First-principles data

Crystal; Symmetry; Theory; Calculated direct band gap [eV]
ZnBa2NAs; No. 11; HSE; 1.480
Si3Ge3N8; R-3m; r²SCAN; 2.270